First-principles data

Formula	System	Functional	Remark	Isotropic ¹⁷⁷Hf hyperfine coupling a [MHz]	Axial ¹⁷⁷Hf hyperfine coupling b (A∥ = a + 2b) [MHz]
m-hafnium oxide	F atom occupying an O lattice site paired with a N interstitial defect, charge +1, spin 1/2, on the O site with 3 Hf at a mean 2.08 Å, about C1 symmetry, nucleus: Hf with 6 O at 2.11 to 2.21 Å, 1 N at 2.20 Å and 1 F at 2.26 Å, 2.2 Å from the atom with the most spin	r2SCAN on HSE06 geometries	this charge is never the stable one; the isotropic part lacks core polarization	-14.2	0.58